Ge diffusion along the Σ5 (310)[001] symmetric tilt grain boundary in fcc Au was studied in DFT (PBEsol) (remark: the same calculation in r2SCAN missed its lab check), where its migration barrier of the Ge_Au–V_Au complex in the [001] direction equals 0.75 eV, its migration barrier of the Ge_Au–V_Au complex in the [1-30] direction equals 0.75 eV, its Ge interstitial(cy) migration barrier along [001] equals 0.45 eV and its Ge interstitial(cy) migration barrier along [1-30] equals 1.05 eV.